Relaxed structures from a DFT study of Cr at the Σ17 (530)[001] symmetric tilt grain boundary in bcc Mo

They can include metastable forms and reference structures, such as a clean host or a free molecule. Learned potentials proposed many of the starting structures, and made any amorphous part.

A periodic cell (CrMo143, net moment 2.2 μB), relaxed in r2SCAN with the first 24 atoms held:
144
Lattice="9.4523 0 0 4.7262 9.186 0 0 0 26.3686" pbc="T T T"
Mo 3.284 4.9 0.523
Mo 6.435 4.9 0.523
Mo 9.585 4.9 0.523
Mo 4.811 7.105 0.649
Mo 7.962 7.105 0.649
Mo 11.112 7.105 0.649
Mo 2.116 0.154 1.606
Mo 5.267 0.154 1.606
Mo 8.418 0.154 1.606
Mo 3.649 2.293 1.946
Mo 6.8 2.293 1.946
Mo 9.951 2.293 1.946
Mo 6.012 6.886 24.422
Mo 9.163 6.886 24.422
Mo 12.314 6.886 24.422
Mo 4.479 4.747 24.763
Mo 7.63 4.747 24.763
Mo 10.781 4.747 24.763
Mo 2.448 2.512 25.72
Mo 5.598 2.512 25.72
Mo 8.749 2.512 25.72
Mo 0.921 0.307 25.845
Mo 4.072 0.307 25.845
Mo 7.223 0.307 25.845
Mo 5.046 4.453 2.581
Mo 8.197 4.453 2.581
Mo 11.347 4.453 2.582
Mo 3.48 6.649 3.04
Mo 6.63 6.649 3.042
Mo 9.781 6.649 3.042
Mo 5.144 8.771 3.648
Mo 8.295 8.77 3.647
Mo 11.447 8.771 3.647
Mo 1.991 1.787 4.175
Mo 5.141 1.787 4.175
Mo 8.292 1.788 4.175
Mo 3.54 3.935 4.7
Mo 6.69 3.935 4.7
Mo 9.841 3.934 4.699
Mo 5.111 6.098 5.235
Mo 8.263 6.097 5.234
Mo 11.413 6.098 5.236
Mo 6.699 8.254 5.792
Mo 9.848 8.255 5.791
Mo 13 8.254 5.788
Mo 3.548 1.237 6.316
Mo 6.699 1.236 6.316
Mo 9.849 1.236 6.317
Mo 1.963 3.398 6.87
Mo 5.114 3.397 6.87
Mo 8.264 3.398 6.872
Mo 3.54 5.561 7.396
Mo 6.691 5.561 7.393
Mo 9.841 5.562 7.392
Mo 5.123 7.72 7.948
Mo 8.276 7.719 7.947
Mo 11.426 7.719 7.947
Mo 1.97 0.702 8.486
Mo 5.12 0.7 8.485
Mo 8.272 0.698 8.485
Mo 3.522 2.848 9.021
Mo 6.674 2.85 9.015
Mo 9.823 2.852 9.015
Mo 5.097 5.04 9.547
Mo 8.249 5.048 9.549
Mo 11.397 5.042 9.546
Mo 6.739 7.17 10.124
Mo 9.907 7.171 10.118
Mo 13.05 7.166 10.131
Mo 0.454 0.186 10.599
Mo 3.609 0.169 10.602
Mo 6.754 0.187 10.604
Mo 1.865 2.337 11.238
Mo 5.017 2.327 11.244
Mo 8.17 2.328 11.24
Mo 3.406 4.491 11.603
Mo 6.559 4.476 11.604
Mo 9.708 4.484 11.603
Cr 8.453 6.689 12.446
Mo 11.609 6.713 12.433
Mo 5.388 6.715 12.466
Mo 6.911 8.926 12.648
Mo 10.081 8.896 12.648
Mo 13.228 8.874 12.644
Mo 4.648 4.263 13.712
Mo 7.83 4.286 13.707
Mo 10.951 4.25 13.71
Mo 3.087 2.075 13.818
Mo 6.241 2.081 13.798
Mo 9.381 2.067 13.827
Mo 5.746 8.993 14.785
Mo 8.887 8.991 14.784
Mo 12.043 9 14.781
Mo 7.362 6.844 15.128
Mo 10.518 6.849 15.105
Mo 4.211 6.854 15.103
Mo 2.841 4.698 15.783
Mo 5.993 4.698 15.785
Mo 9.145 4.699 15.793
Mo 4.401 2.509 16.221
Mo 7.55 2.513 16.219
Mo 10.7 2.508 16.228
Mo 2.722 0.394 16.827
Mo 5.872 0.391 16.822
Mo 9.024 0.391 16.823
Mo 12.184 7.379 17.347
Mo 5.883 7.379 17.35
Mo 9.032 7.377 17.351
Mo 4.343 5.237 17.884
Mo 7.494 5.236 17.889
Mo 10.647 5.237 17.888
Mo 2.769 3.072 18.425
Mo 5.921 3.07 18.425
Mo 9.07 3.07 18.426
Mo 1.181 0.92 18.972
Mo 4.333 0.921 18.97
Mo 7.483 0.92 18.969
Mo 4.33 7.946 19.496
Mo 7.482 7.945 19.496
Mo 10.632 7.946 19.494
Mo 5.915 5.789 20.053
Mo 9.066 5.789 20.055
Mo 12.217 5.789 20.054
Mo 4.338 3.623 20.579
Mo 7.488 3.623 20.58
Mo 10.639 3.623 20.58
Mo 2.752 1.472 21.132
Mo 5.903 1.471 21.132
Mo 9.054 1.472 21.133
Mo 5.905 8.498 21.669
Mo 9.056 8.498 21.668
Mo 12.207 8.498 21.667
Mo 4.358 6.355 22.191
Mo 7.509 6.355 22.191
Mo 10.66 6.355 22.191
Mo 2.788 4.156 22.725
Mo 5.939 4.156 22.725
Mo 9.09 4.156 22.725
Mo 1.125 2.038 23.33
Mo 4.275 2.038 23.33
Mo 7.426 2.037 23.329
Mo 7.417 9.03 23.786
Mo 10.568 9.029 23.787
Mo 13.719 9.029 23.786

A slab (CrMo143, net moment 3.5 μB), relaxed in r2SCAN with the first 24 atoms held:
144
Lattice="9.4523 0 0 4.7262 9.186 0 0 0 38.2" pbc="T T F"
Mo 6.023 6.921 17.161
Mo 9.173 6.921 17.161
Mo 12.324 6.921 17.161
Mo 4.504 4.785 17.497
Mo 7.655 4.785 17.497
Mo 10.805 4.785 17.497
Mo 2.467 2.535 18.453
Mo 5.617 2.535 18.453
Mo 8.768 2.535 18.453
Mo 0.922 0.34 18.576
Mo 4.073 0.34 18.576
Mo 7.224 0.34 18.576
Mo 3.309 4.919 19.626
Mo 6.46 4.919 19.626
Mo 9.611 4.919 19.626
Mo 4.865 7.111 19.786
Mo 8.016 7.111 19.786
Mo 11.166 7.111 19.786
Mo 2.136 0.156 20.697
Mo 5.287 0.156 20.697
Mo 8.438 0.156 20.697
Mo 3.657 2.296 21.05
Mo 6.808 2.296 21.05
Mo 9.958 2.296 21.05
Mo 4.354 4.058 6.492
Mo 7.504 4.058 6.492
Mo 10.655 4.058 6.492
Mo 2.773 2.1 6.912
Mo 5.924 2.1 6.912
Mo 9.075 2.1 6.912
Mo 5.923 9.107 7.47
Mo 9.073 9.107 7.47
Mo 12.224 9.107 7.47
Mo 4.345 6.978 7.934
Mo 7.496 6.978 7.934
Mo 10.647 6.978 7.934
Mo 2.772 4.778 8.415
Mo 5.923 4.778 8.415
Mo 9.074 4.778 8.415
Mo 4.349 2.585 9.036
Mo 7.5 2.585 9.036
Mo 10.65 2.585 9.036
Mo 2.77 0.432 9.539
Mo 5.921 0.432 9.539
Mo 9.071 0.432 9.539
Mo 5.922 7.447 10.055
Mo 9.073 7.447 10.055
Mo 12.224 7.447 10.055
Mo 4.35 5.301 10.603
Mo 7.501 5.301 10.603
Mo 10.652 5.301 10.603
Mo 2.771 3.144 11.17
Mo 5.922 3.144 11.17
Mo 9.072 3.144 11.17
Mo 1.195 0.974 11.714
Mo 4.346 0.974 11.714
Mo 7.497 0.974 11.714
Mo 4.346 8.009 12.229
Mo 7.497 8.009 12.229
Mo 10.648 8.009 12.229
Mo 5.926 5.856 12.776
Mo 9.076 5.856 12.776
Mo 12.227 5.856 12.776
Mo 4.348 3.685 13.319
Mo 7.499 3.685 13.319
Mo 10.65 3.685 13.319
Mo 2.766 1.529 13.872
Mo 5.916 1.529 13.871
Mo 9.067 1.529 13.871
Mo 5.919 8.548 14.402
Mo 9.07 8.548 14.402
Mo 12.22 8.548 14.402
Mo 4.373 6.406 14.927
Mo 7.524 6.406 14.927
Mo 10.674 6.406 14.927
Mo 2.801 4.208 15.453
Mo 5.952 4.208 15.452
Mo 9.103 4.208 15.453
Mo 1.131 2.083 16.062
Mo 4.282 2.083 16.062
Mo 7.433 2.083 16.062
Mo 7.426 9.075 16.515
Mo 10.576 9.075 16.515
Mo 13.727 9.074 16.515
Mo 5.072 4.441 21.679
Mo 8.224 4.441 21.679
Mo 11.374 4.442 21.68
Mo 6.654 6.641 22.15
Mo 9.805 6.641 22.144
Mo 3.502 6.64 22.15
Mo 5.164 8.764 22.741
Mo 8.314 8.767 22.747
Mo 11.466 8.768 22.746
Mo 2.011 1.774 23.275
Mo 5.162 1.774 23.277
Mo 8.315 1.774 23.277
Mo 3.56 3.917 23.798
Mo 6.712 3.917 23.798
Mo 9.862 3.923 23.798
Mo 5.132 6.084 24.328
Mo 8.284 6.083 24.328
Mo 11.434 6.085 24.33
Mo 6.716 8.243 24.888
Mo 9.866 8.237 24.881
Mo 13.016 8.242 24.887
Mo 3.568 1.224 25.43
Mo 6.716 1.225 25.429
Mo 9.869 1.229 25.419
Mo 1.987 3.376 25.968
Mo 5.137 3.381 25.97
Mo 8.288 3.377 25.971
Mo 3.563 5.529 26.484
Mo 6.712 5.529 26.484
Mo 9.863 5.536 26.503
Mo 5.136 7.7 27.032
Mo 8.293 7.695 27.033
Mo 11.435 7.698 27.036
Mo 1.988 0.67 27.6
Mo 5.142 0.667 27.584
Mo 8.294 0.668 27.599
Mo 3.564 2.826 28.147
Mo 6.71 2.826 28.147
Mo 9.864 2.819 28.145
Mo 5.135 4.987 28.66
Mo 8.289 4.989 28.655
Mo 11.436 4.988 28.653
Mo 6.714 7.135 29.168
Mo 13.018 7.136 29.168
Mo 9.865 7.175 29.221
Mo 0.412 0.145 29.8
Mo 3.545 0.16 29.752
Mo 6.733 0.163 29.757
Mo 5.137 2.295 30.249
Mo 1.98 2.374 30.263
Mo 8.301 2.369 30.262
Mo 3.57 4.485 30.743
Mo 6.707 4.489 30.742
Mo 9.861 4.458 30.745
Mo 8.258 6.605 31.249
Mo 11.475 6.604 31.241
Mo 5.141 6.659 31.27
Mo 6.765 8.624 31.695
Mo 12.973 8.636 31.692
Cr 9.867 8.77 31.858

A slab (CrMo143), relaxed in r2SCAN with the first 24 atoms held:
144
Lattice="9.4523 0 0 4.7262 9.186 0 0 0 38.2" pbc="T T F"
Mo 6.023 6.921 17.161
Mo 9.173 6.921 17.161
Mo 12.324 6.921 17.161
Mo 4.504 4.785 17.497
Mo 7.655 4.785 17.497
Mo 10.805 4.785 17.497
Mo 2.467 2.535 18.453
Mo 5.617 2.535 18.453
Mo 8.768 2.535 18.453
Mo 0.922 0.34 18.576
Mo 4.073 0.34 18.576
Mo 7.224 0.34 18.576
Mo 3.309 4.919 19.626
Mo 6.46 4.919 19.626
Mo 9.611 4.919 19.626
Mo 4.865 7.111 19.786
Mo 8.016 7.111 19.786
Mo 11.166 7.111 19.786
Mo 2.136 0.156 20.697
Mo 5.287 0.156 20.697
Mo 8.438 0.156 20.697
Mo 3.657 2.296 21.05
Mo 6.808 2.296 21.05
Mo 9.958 2.296 21.05
Mo 4.354 4.058 6.492
Mo 7.504 4.058 6.492
Mo 10.655 4.058 6.492
Mo 2.773 2.1 6.912
Mo 5.924 2.1 6.912
Mo 9.075 2.1 6.912
Mo 5.922 9.107 7.471
Mo 9.073 9.107 7.471
Mo 12.224 9.107 7.471
Mo 4.345 6.978 7.934
Mo 7.496 6.978 7.934
Mo 10.647 6.978 7.934
Mo 2.772 4.778 8.415
Mo 5.923 4.778 8.415
Mo 9.074 4.778 8.415
Mo 4.348 2.585 9.036
Mo 7.499 2.585 9.036
Mo 10.65 2.585 9.036
Mo 2.77 0.432 9.54
Mo 5.921 0.432 9.54
Mo 9.071 0.432 9.54
Mo 5.922 7.447 10.055
Mo 9.073 7.447 10.055
Mo 12.224 7.447 10.055
Mo 4.35 5.301 10.603
Mo 7.501 5.301 10.603
Mo 10.652 5.301 10.603
Mo 2.771 3.144 11.171
Mo 5.921 3.144 11.171
Mo 9.072 3.144 11.171
Mo 1.195 0.974 11.714
Mo 4.346 0.974 11.714
Mo 7.497 0.974 11.714
Mo 4.346 8.009 12.229
Mo 7.497 8.009 12.229
Mo 10.648 8.009 12.229
Mo 5.926 5.856 12.776
Mo 9.076 5.856 12.776
Mo 12.227 5.856 12.776
Mo 4.348 3.685 13.319
Mo 7.499 3.685 13.319
Mo 10.65 3.685 13.319
Mo 2.765 1.529 13.872
Mo 5.916 1.529 13.871
Mo 9.067 1.529 13.872
Mo 5.919 8.548 14.402
Mo 9.069 8.548 14.402
Mo 12.22 8.548 14.402
Mo 4.373 6.406 14.927
Mo 7.523 6.406 14.927
Mo 10.674 6.406 14.927
Mo 2.802 4.208 15.452
Mo 5.952 4.208 15.452
Mo 9.103 4.208 15.453
Mo 1.131 2.083 16.062
Mo 4.282 2.083 16.062
Mo 7.432 2.083 16.062
Mo 7.426 9.074 16.515
Mo 10.577 9.075 16.515
Mo 13.728 9.075 16.515
Mo 5.074 4.443 21.68
Mo 8.224 4.442 21.68
Mo 11.375 4.441 21.681
Mo 3.502 6.64 22.146
Mo 6.654 6.639 22.148
Mo 9.805 6.64 22.15
Mo 5.165 8.765 22.746
Mo 8.316 8.766 22.745
Mo 11.467 8.766 22.746
Mo 2.012 1.774 23.277
Mo 5.163 1.776 23.276
Mo 8.315 1.773 23.277
Mo 3.561 3.92 23.8
Mo 6.713 3.918 23.801
Mo 9.863 3.917 23.801
Mo 5.134 6.083 24.334
Mo 8.286 6.082 24.33
Mo 11.435 6.083 24.33
Mo 6.717 8.238 24.881
Mo 9.867 8.241 24.887
Mo 13.018 8.238 24.883
Mo 3.567 1.227 25.427
Mo 6.717 1.226 25.424
Mo 9.869 1.223 25.423
Mo 1.988 3.379 25.973
Mo 5.137 3.379 25.977
Mo 8.289 3.378 25.974
Mo 3.562 5.532 26.497
Mo 6.714 5.53 26.491
Mo 9.864 5.523 26.491
Mo 5.138 7.707 27.041
Mo 8.289 7.697 27.03
Mo 11.439 7.696 27.031
Mo 1.991 0.666 27.586
Mo 5.141 0.669 27.593
Mo 8.302 0.668 27.591
Mo 6.706 2.822 28.144
Mo 3.563 2.821 28.151
Mo 9.87 2.793 28.155
Mo 5.135 4.993 28.661
Mo 8.287 4.978 28.674
Mo 11.438 4.979 28.672
Mo 9.863 7.135 29.167
Mo 6.714 7.154 29.167
Mo 13.019 7.171 29.183
Cr 0.423 0.129 29.73
Mo 3.557 0.155 29.764
Mo 6.724 0.16 29.755
Mo 1.945 2.297 30.262
Mo 8.303 2.282 30.264
Mo 5.135 2.381 30.251
Mo 3.551 4.495 30.74
Mo 6.721 4.505 30.742
Mo 9.855 4.5 30.746
Mo 5.145 6.668 31.214
Mo 11.421 6.66 31.25
Mo 8.301 6.679 31.277
Mo 6.603 8.747 31.615
Mo 13.207 8.942 31.569
Mo 9.883 8.616 31.695

A slab (CrMo143, net moment 1.5 μB), relaxed in r2SCAN with the first 24 atoms held:
144
Lattice="9.4523 0 0 4.7262 9.186 0 0 0 38.2" pbc="T T F"
Mo 6.023 6.921 17.161
Mo 9.173 6.921 17.161
Mo 12.324 6.921 17.161
Mo 4.504 4.785 17.497
Mo 7.655 4.785 17.497
Mo 10.805 4.785 17.497
Mo 2.467 2.535 18.453
Mo 5.617 2.535 18.453
Mo 8.768 2.535 18.453
Mo 0.922 0.34 18.576
Mo 4.073 0.34 18.576
Mo 7.224 0.34 18.576
Mo 3.309 4.919 19.626
Mo 6.46 4.919 19.626
Mo 9.611 4.919 19.626
Mo 4.865 7.111 19.786
Mo 8.016 7.111 19.786
Mo 11.166 7.111 19.786
Mo 2.136 0.156 20.697
Mo 5.287 0.156 20.697
Mo 8.438 0.156 20.697
Mo 3.657 2.296 21.05
Mo 6.808 2.296 21.05
Mo 9.958 2.296 21.05
Mo 4.354 4.056 6.492
Mo 7.505 4.056 6.492
Mo 10.655 4.056 6.492
Mo 2.773 2.099 6.912
Mo 5.924 2.099 6.912
Mo 9.075 2.099 6.912
Mo 5.922 9.105 7.471
Mo 9.073 9.105 7.471
Mo 12.224 9.105 7.471
Mo 4.345 6.977 7.934
Mo 7.496 6.977 7.934
Mo 10.647 6.977 7.934
Mo 2.772 4.776 8.416
Mo 5.923 4.776 8.416
Mo 9.074 4.776 8.415
Mo 4.349 2.584 9.036
Mo 7.499 2.584 9.036
Mo 10.65 2.584 9.036
Mo 2.77 0.431 9.54
Mo 5.921 0.431 9.54
Mo 9.071 0.431 9.54
Mo 5.922 7.446 10.055
Mo 9.073 7.446 10.055
Mo 12.224 7.446 10.055
Mo 4.35 5.3 10.603
Mo 7.501 5.3 10.603
Mo 10.652 5.3 10.603
Mo 2.771 3.143 11.171
Mo 5.922 3.143 11.171
Mo 9.072 3.143 11.171
Mo 1.195 0.973 11.714
Mo 4.346 0.973 11.714
Mo 7.497 0.973 11.714
Mo 4.346 8.008 12.229
Mo 7.497 8.008 12.23
Mo 10.648 8.008 12.229
Mo 5.926 5.855 12.777
Mo 9.076 5.855 12.776
Mo 12.227 5.855 12.777
Mo 4.348 3.684 13.319
Mo 7.499 3.684 13.319
Mo 10.65 3.684 13.319
Mo 2.766 1.528 13.871
Mo 5.916 1.528 13.872
Mo 9.067 1.528 13.872
Mo 5.919 8.548 14.402
Mo 9.069 8.547 14.402
Mo 12.22 8.547 14.402
Mo 4.373 6.405 14.927
Mo 7.523 6.405 14.927
Mo 10.674 6.405 14.927
Mo 2.802 4.208 15.453
Mo 5.953 4.207 15.452
Mo 9.103 4.207 15.453
Mo 1.131 2.083 16.062
Mo 4.282 2.083 16.062
Mo 7.433 2.083 16.062
Mo 7.426 9.074 16.515
Mo 10.577 9.074 16.515
Mo 13.727 9.074 16.515
Mo 5.074 4.443 21.682
Mo 8.226 4.442 21.68
Mo 11.376 4.443 21.682
Mo 3.505 6.639 22.144
Mo 6.655 6.639 22.149
Mo 9.807 6.64 22.149
Mo 5.166 8.766 22.747
Mo 8.317 8.767 22.747
Mo 11.468 8.766 22.747
Mo 2.013 1.773 23.276
Mo 5.162 1.773 23.275
Mo 8.314 1.776 23.278
Mo 3.562 3.917 23.8
Mo 6.714 3.916 23.799
Mo 9.864 3.916 23.8
Mo 5.136 6.084 24.333
Mo 8.286 6.083 24.33
Mo 11.436 6.084 24.334
Mo 6.72 8.239 24.889
Mo 9.867 8.239 24.889
Mo 13.019 8.237 24.877
Mo 3.568 1.224 25.425
Mo 6.721 1.222 25.428
Mo 9.867 1.221 25.429
Mo 1.988 3.378 25.972
Mo 5.141 3.378 25.971
Mo 8.29 3.384 25.979
Mo 3.564 5.527 26.49
Mo 6.716 5.527 26.488
Mo 9.864 5.528 26.488
Mo 5.14 7.695 27.038
Mo 8.291 7.697 27.036
Mo 11.442 7.696 27.037
Mo 1.996 0.675 27.595
Mo 5.144 0.676 27.597
Mo 8.296 0.667 27.582
Mo 3.565 2.816 28.149
Mo 6.722 2.82 28.144
Mo 9.861 2.82 28.145
Mo 5.141 4.977 28.667
Mo 8.29 5.002 28.685
Mo 11.438 4.978 28.667
Mo 6.703 7.142 29.155
Mo 9.885 7.144 29.157
Mo 13.019 7.13 29.172
Mo 3.567 0.12 29.792
Mo 0.414 0.153 29.789
Mo 6.722 0.156 29.788
Mo 1.996 2.346 30.275
Mo 5.134 2.345 30.277
Mo 8.294 2.363 30.271
Mo 6.706 4.438 30.74
Mo 9.879 4.436 30.742
Mo 3.565 4.474 30.741
Cr 8.292 6.625 31.261
Mo 5.16 6.659 31.262
Mo 11.426 6.661 31.259
Mo 13.022 8.568 31.727
Mo 6.673 8.728 31.667
Mo 9.919 8.739 31.663

A slab (CrMo143, net moment 2.7 μB), relaxed in r2SCAN with the first 24 atoms held:
144
Lattice="9.4523 0 0 4.7262 9.186 0 0 0 38.2" pbc="T T F"
Mo 6.023 6.921 17.161
Mo 9.173 6.921 17.161
Mo 12.324 6.921 17.161
Mo 4.504 4.785 17.497
Mo 7.655 4.785 17.497
Mo 10.805 4.785 17.497
Mo 2.467 2.535 18.453
Mo 5.617 2.535 18.453
Mo 8.768 2.535 18.453
Mo 0.922 0.34 18.576
Mo 4.073 0.34 18.576
Mo 7.224 0.34 18.576
Mo 3.309 4.919 19.626
Mo 6.46 4.919 19.626
Mo 9.611 4.919 19.626
Mo 4.865 7.111 19.786
Mo 8.016 7.111 19.786
Mo 11.166 7.111 19.786
Mo 2.136 0.156 20.697
Mo 5.287 0.156 20.697
Mo 8.438 0.156 20.697
Mo 3.657 2.296 21.05
Mo 6.808 2.296 21.05
Mo 9.958 2.296 21.05
Mo 4.354 4.058 6.491
Mo 7.505 4.057 6.491
Mo 10.655 4.057 6.491
Mo 2.773 2.1 6.912
Mo 5.924 2.1 6.911
Mo 9.075 2.101 6.911
Mo 5.922 9.107 7.47
Mo 9.073 9.107 7.47
Mo 12.224 9.107 7.47
Mo 4.345 6.978 7.934
Mo 7.496 6.979 7.933
Mo 10.647 6.979 7.933
Mo 2.772 4.778 8.415
Mo 5.923 4.778 8.415
Mo 9.074 4.778 8.415
Mo 4.348 2.586 9.035
Mo 7.499 2.586 9.036
Mo 10.65 2.586 9.036
Mo 2.77 0.432 9.539
Mo 5.921 0.432 9.539
Mo 9.071 0.433 9.539
Mo 5.922 7.447 10.055
Mo 9.073 7.447 10.054
Mo 12.224 7.447 10.055
Mo 4.35 5.301 10.602
Mo 7.501 5.301 10.602
Mo 10.652 5.301 10.602
Mo 2.771 3.144 11.17
Mo 5.922 3.144 11.17
Mo 9.072 3.144 11.17
Mo 1.195 0.974 11.714
Mo 4.346 0.974 11.713
Mo 7.497 0.974 11.714
Mo 4.346 8.009 12.229
Mo 7.497 8.009 12.229
Mo 10.648 8.009 12.229
Mo 5.926 5.856 12.776
Mo 9.077 5.856 12.776
Mo 12.227 5.856 12.776
Mo 4.348 3.685 13.319
Mo 7.499 3.685 13.318
Mo 10.65 3.685 13.318
Mo 2.765 1.529 13.871
Mo 5.916 1.529 13.871
Mo 9.067 1.529 13.871
Mo 5.919 8.548 14.402
Mo 9.069 8.548 14.402
Mo 12.22 8.548 14.402
Mo 4.372 6.406 14.927
Mo 7.523 6.406 14.927
Mo 10.674 6.406 14.927
Mo 2.802 4.208 15.452
Mo 5.953 4.208 15.452
Mo 9.103 4.209 15.452
Mo 1.131 2.083 16.062
Mo 4.282 2.083 16.062
Mo 7.432 2.083 16.061
Mo 7.426 9.075 16.515
Mo 10.577 9.075 16.515
Mo 13.727 9.075 16.515
Mo 5.073 4.44 21.677
Mo 8.224 4.443 21.682
Mo 11.375 4.443 21.682
Mo 3.503 6.64 22.147
Mo 6.652 6.64 22.147
Mo 9.803 6.64 22.15
Mo 5.163 8.77 22.747
Mo 8.314 8.765 22.747
Mo 11.465 8.765 22.748
Mo 2.011 1.775 23.277
Mo 5.162 1.774 23.275
Mo 8.313 1.774 23.278
Mo 3.56 3.921 23.803
Mo 6.711 3.92 23.802
Mo 9.862 3.917 23.8
Mo 5.133 6.086 24.325
Mo 8.285 6.084 24.336
Mo 11.433 6.084 24.335
Mo 6.716 8.237 24.884
Mo 9.866 8.241 24.886
Mo 13.016 8.237 24.885
Mo 3.567 1.228 25.424
Mo 6.717 1.228 25.425
Mo 9.868 1.23 25.435
Mo 1.984 3.379 25.974
Mo 5.138 3.381 25.974
Mo 8.291 3.38 25.974
Mo 3.562 5.53 26.494
Mo 6.71 5.53 26.493
Mo 9.863 5.526 26.488
Mo 5.138 7.699 27.033
Mo 8.289 7.706 27.033
Mo 11.439 7.705 27.033
Mo 1.991 0.672 27.587
Mo 5.141 0.671 27.599
Mo 8.29 0.672 27.586
Mo 3.56 2.816 28.145
Mo 6.717 2.816 28.145
Mo 9.865 2.839 28.179
Mo 5.137 4.991 28.674
Mo 8.276 4.995 28.651
Mo 11.45 4.997 28.651
Mo 9.866 7.12 29.176
Mo 6.713 7.153 29.167
Mo 13.018 7.154 29.169
Mo 0.413 0.147 29.783
Mo 3.568 0.158 29.772
Mo 6.708 0.159 29.772
Mo 2.021 2.302 30.247
Mo 8.251 2.297 30.25
Mo 5.135 2.367 30.263
Mo 3.533 4.483 30.714
Mo 6.742 4.479 30.713
Cr 9.864 4.483 30.788
Mo 5.139 6.66 31.294
Mo 8.27 6.705 31.302
Mo 11.458 6.709 31.305
Mo 6.712 8.604 31.731
Mo 9.867 8.63 31.712
Mo 13.025 8.606 31.73
